Calculated properties

r2SCAN predicts that Zr4SnPN2 (space group P-6m2) has a mean density of states in a window of roughly ±0.2 eV centred on EF of 0.323 states/eV per atom.